First-principles data

When Ni2GaBi (Pmn2_1) (-0.8% (001) biaxial strain) is calculated with MACE-MPA-0 (machine-learned potential), the energy relative to the unstrained structure is 0.520 meV per atom and the mean in-plane stress (negative in compression) is -0.645 GPa.

When Zn4InGaO7 (P6_3/mmc) (+2.4% (0001) biaxial strain) is calculated with DFT-PBE, the energy relative to the unstrained structure is 9.911 meV per atom and the mean in-plane stress (negative in compression) is 5.192 GPa.

We ran SevenNet-l3i5+D3(BJ) (machine-learned potential) on scandium aluminate (Cm) (-2% (100) biaxial strain) and found that its energy relative to the unstrained structure is 4.626 meV per atom and its mean in-plane stress (negative in compression) is -3.599 GPa.

When zinc oxide (-1.5% (0001) biaxial strain) is calculated with DFT-PBEsol, the energy relative to the unstrained structure is 4.295 meV per atom and the mean in-plane stress (negative in compression) is -3.206 GPa.